ThMn3Al2 in Cmmm, no. 65, (110) slab
functional: r²SCAN
r2SCAN molecular adsorption energy of N2: -0.49 eV

Sr4In2N in I41/amd, no. 141, (101) slab
functional: r²SCAN
r2SCAN molecular adsorption energy of N2: -0.60 eV